Calculated properties

- monoclinic Gd4CN2Se (P21/m, No. 11): r2SCAN (remark: the magnetic order is undecided) magnetic moment 0.00 μB per atom
- tetragonal MnNi4H4 (I4/m, No. 87): r2SCAN magnetic moment 0.47 μB per atom
- NHCl4 (Cm): r2SCAN+D4 magnetic moment 0.00 μB per atom
- hexagonal RbZnP (P63/mmc, No. 194): HSE06 magnetic moment 0.00 μB per atom
- hexagonal SmZnGa (P63/mmc, No. 194): r2SCAN (remark: 4f moments left out) magnetic moment 0.00 μB per atom
- cubic TaOsSi (F-43m, No. 216): r2SCAN magnetic moment 0.00 μB per atom
- hexagonal Cu3ScS3 (P63/mmc, No. 194): HSE06 magnetic moment 0.02 μB per atom
- tetragonal Mn3FeIr2 (I41md, No. 109): r2SCAN magnetic moment 0.00 μB per atom
- tetragonal YFeN2 (P4/mmm, No. 123): r2SCAN magnetic moment 0.00 μB per atom
- hexagonal BaVO3 (P63/mmc, No. 194): PBE magnetic moment 0.04 μB per atom
- Zr2TeSe (R3m): r2SCAN magnetic moment 0.00 μB per atom
- monoclinic RbAu2Br5Cl2 (C2/c, No. 15): r2SCAN+rVV10 magnetic moment 0.00 μB per atom
- orthorhombic KBaInP2 (Cmc21, No. 36): PBE magnetic moment 0.00 μB per atom
- trigonal AgLuTe2 (P3m1, No. 156): r2SCAN magnetic moment 0.00 μB per atom
- Li3Ca4Zn5 (Pm): r2SCAN magnetic moment 0.00 μB per atom
- BaIBr (Pnma): r2SCAN magnetic moment 0.00 μB per atom
- wurtzite LiBr: r2SCAN+D4 magnetic moment 0.00 μB per atom
- monoclinic LiMg2AlTe4 (Pc, No. 7): HSEsol magnetic moment 0.00 μB per atom
- ZrNi2Be2Si (P-62m): r2SCAN magnetic moment 0.00 μB per atom
- triclinic Sr3LaCrTc3O12 (P1, No. 1): r2SCAN+U magnetic moment 0.00 μB per atom
- cubic Sr2NiScO6 (Fm-3m, No. 225): r2SCAN+U magnetic moment 0.10 μB per atom
- orthorhombic NaEuO(SO4) (Cmme, No. 67): r2SCAN (remark: the magnetic order is undecided) magnetic moment 0.75 μB per atom
- CaMnO3 (R-3c): r2SCAN magnetic moment 0.00 μB per atom
- tetragonal MnIn2 (P4/mmm, No. 123): r2SCAN magnetic moment 0.00 μB per atom